With r2SCAN+U, we obtain for CoSnF₄ (P-1, no. 2) a 2p orbital population per F atom (occupied states) of 5.7 and a F 2p-band center vs. VBM (occupied states) of -4.37 eV. With r2SCAN+rVV10 shifted to the HSE06 gap, we obtain for Cs₂BeHfS₄ (Fddd, no. 70) a long-wavelength refractive index of 1.98, a high-frequency dielectric constant ε∞ of 3.91, a refractive index at 589 nm of 2.04, an optical anisotropy Δn in the long-wavelength limit of 0.137, a birefringence at 589 nm of 0.161 and a νd of 21.